Computed values

## cubic Sc2O3 in Ia-3, Pt on Sc's site, on the 24d site with 6 O neighbours at a mean 2.12 Å
G0W0@r²SCAN + r²SCAN relaxation energies results
remark: spin-orbit coupling matters here, and is left out; less sure for a partly filled d or f shell; the host's gap may be too narrow; not converged with the cell's size; not checked against measurements
transition level ε(+2/+1) measured from the VBM: 0.88 eV
transition level ε(-1/-3) measured from the VBM: 4.40 eV

## ferroelectric LiNbO₃, substitutional iron impurity at the lithium site (FeLi)
DFT-HSE06 results
remark: less sure for a partly filled d or f shell; the host's gap is unsure; this method missed its lab check
transition level ε(+2/+1) measured from the VBM: 3.18 eV
transition level ε(+2/+1) measured down from the CBM: 1.95 eV

## Si_Sn in free-standing puckered monolayer SnSe
r²SCAN+rVV10 results
remark: one charge is never the lowest in HSE06 (negative U); an unsure charge correction; such values missed their lab check
transition level ε(+2/+1) measured from the VBM: 0.21 eV
transition level ε(+2/+1) measured down from the CBM: 1.18 eV
charge-state transition energy E(+2/+1) on the absolute vacuum scale: -4.45 eV

## β-Si₃N₄, hydrogen-magnesium pair (Hᵢ–Mg_Si), in its lowest form at each charge
DD-r²SCAN results
remark: the pair may not be bound; not checked against measurements
transition level ε(-1/-3) measured from the VBM: 5.29 eV
dε(-1/-3)/dP, referenced to the VBM: 11 meV/GPa
pressure dependence of the (-1/-3) level depth below E_C, d(E_C − E_T)/dP: 3 meV/GPa